Simulation summary

RPBE on r²SCAN geometries gives Si on a lattice site in Au (No. 225) (remark: not checked against measurements) a dissolution energy of Si, referenced to bulk Si of 0.81 eV.
PBEsol on r²SCAN geometries gives a substitutional Sb impurity at the Zr site in ZrC (No. 225) (remark: not checked against measurements) a solution energy of Sb relative to bulk Sb and bulk Zr of 6.42 eV.
r²SCAN on r²SCAN+rVV10 geometries predicts that one NH3 molecule in amorphous GeSe2 (at one cell's lowest site, centred 1.65 Å from the nearest atom of the undisturbed glass, closest contact N to Ge 2.00 Å) (remark: not checked against measurements; a learned potential made the glass; bonds of the glass change) has a dissolution energy (referenced to the free gas, negative if favorable) of -0.40 eV.
PBEsol on r²SCAN geometries gives Ag interstitial in a-Ni55W45 (optimized from starting points in the largest free-volume pockets, avg. over sites) (remark: not checked against measurements; a learned potential made the glass) a dissolution energy relative to bulk Ag of 1.39 eV.
RPBE on r²SCAN geometries gives a vanadium interstitial in WC (No. 187) (remark: not checked against measurements) a dissolution energy of V, referenced to bulk V of 8.22 eV.
r2SCAN predicts that Be on Pd's site in Pd2Si (P-62m) (the lowest of the inequivalent sites) (remark: not checked against measurements) has a solution energy of Be relative to bulk Be and bulk Pd of 1.11 eV.
HSE06 on r²SCAN geometries gives Zn interstitial in a-MgSiO3 (q = +1, EF = Eg/2 above the VBM, average of the lowest-energy sites of all cells) (remark: not checked against measurements; a learned potential made the glass) a dissolution energy with respect to a free Zn atom of -0.60 eV.
optB86b-vdW on r²SCAN geometries predicts that Be on Ir's site in IrSi (Pnma) (remark: not checked against measurements) has a solution energy of Be relative to bulk Be and bulk Ir of 0.89 eV.